crystal  case  functional  remark  relative energy (polar Pca2_1 phase = 0) [meV per formula unit]
antipolar Pbca-ZrO₂ with 6.25% of the host cations replaced by erbium and 1.56% of the oxygen sites left vacant to compensate  stress-free, one quasi-random Zr30Er2O63 cell  HSE06 on r²SCAN+rVV10 geometries  not checked against measurements  -3.0
Gd,Ta:Hf₀.₅Zr₀.₅O₂, orthorhombic Pbcn, 6.25% Gd + 6.25% Ta on cation sites  stress-free, one quasi-random Hf14Zr14Gd2Ta2O64 cell  r2SCAN  not checked against measurements  38.6
antipolar orthorhombic (Pbca) HfO2 with Al on 12.5% of the cation sites and compensating vacancies on 3.12% of the O sites, with the dopants filling adjacent cation planes in turn, normal to the polar phase's c axis  stress-free, Hf28Al4O62 cell  r²SCAN+rVV10  not checked against measurements  11.4
Sc,Ta:ZrO₂, orthorhombic Pbcn, 6.25% Sc + 6.25% Ta on cation sites  stress-free, one quasi-random Zr28Sc2Ta2O64 cell  PBEsol  not checked against measurements  88.9
nickel-doped HfO₂, monoclinic P21/c polymorph, 3.12% cation-site substitution, 1.56% of O sites vacant as compensation  stress-free, one quasi-random Hf31NiO63 cell  r²SCAN+rVV10  not checked against measurements  -39.2
monoclinic (P21/c) ZrO2 with Ti on 12.5% of the cation sites  stress-free, one quasi-random Zr28Ti4O64 cell  PBEsol  not checked against measurements  -58.0
charge-compensated Sb-doped tetragonal HfO₂ (P42/nmc) with Sb on 18.8% of cation sites and vacancies on 4.69% of O sites  stress-free, one quasi-random Hf26Sb6O61 cell  HSE06 on r²SCAN+rVV10 geometries  the same calculation in r2SCAN+rVV10 missed its lab check; the tetragonal cell is distorted, and is tetragonal only on average  -14.5
P21/c Hf₀.₅Zr₀.₅O₂ with 12.5% of the cations replaced by Ga and 12.5% by Ta  stress-free, one quasi-random Hf12Zr12Ga4Ta4O64 cell  r2SCAN  not checked against measurements  -51.7
monoclinic (P21/c) ZrO2 with Sc on 3.12% of the cation sites and Nb on 3.12% of the cation sites  stress-free, one quasi-random Zr30ScNbO64 cell  r2SCAN  not checked against measurements  -51.0
antipolar orthorhombic (Pbca) ZrO2 with uncompensated vacancies on 1.56% of the O sites  stress-free, Zr32O63 cell  HSE06 on r²SCAN+rVV10 geometries  not checked against measurements  -8.9
P21/c monoclinic Hf₀.₅Zr₀.₅O₂ with cation-site Ta (3.12%) and anion-site N (1.56%)  stress-free, one quasi-random Zr16Hf15TaO63N cell  r2SCAN  not checked against measurements  -58.4
antipolar Pbca phase of HfO₂ with 6.25% of anion sites occupied by N and 3.12% of O sites left vacant for charge compensation  stress-free, Hf32O58N4 cell  r2SCAN  not checked against measurements  -1.0
antipolar orthorhombic (Pbca) ZrO₂ co-doped with 12.5 cat.% Sc and 12.5 cat.% Ta  stress-free, one quasi-random Zr24Sc4Ta4O64 cell  PBEsol  not checked against measurements  -12.0
lead-doped ZrO₂, monoclinic P21/c polymorph, 3.12% cation-site substitution, 1.56% of O sites vacant as compensation  stress-free, one quasi-random Zr31PbO63 cell  LDA  not checked against measurements  -25.8
antipolar orthorhombic (Pbca) ZrO₂ co-doped with 3.12 cat.% Y and 3.12 cat.% Nb  stress-free, one quasi-random Zr30YNbO64 cell  r²SCAN+rVV10  not checked against measurements  -14.0
antipolar orthorhombic (Pbca) ZrO₂ co-doped with 12.5 cat.% Y and 12.5 cat.% Nb  stress-free, one quasi-random Zr24Y4Nb4O64 cell  HSE06 on r²SCAN+rVV10 geometries  not checked against measurements  -2.3